Simulation summary

Within r2SCAN+rVV10, tricarbonyl(trimethylenemethane)ruthenium adsorbed on a full inhibitor layer of phenol (bound by phenol + OH* → C6H5O* + H2O; 4.1 per nm²) on amorphous SiO2 with 4.1 OH per nm² (1.45 nm² cell) (remark: one patch of a glass that a learned potential made; the slab has a lower form) is found to have a minimum C(molecule)–H(inhibitor) distance of 2.65 Å, a h(Ru) of the precursor above the uppermost heavy atom of the unperturbed layer of 0.7 Å and a net Bader charge of the adsorbed molecule of -0.01 e.